crystal  symmetry  method  formation energy [eV/atom]
Hf6C2N3  P-31m  r2SCAN meta-GGA  -1.40
CaAlGe2  P-3m1  r2SCAN meta-GGA  -0.50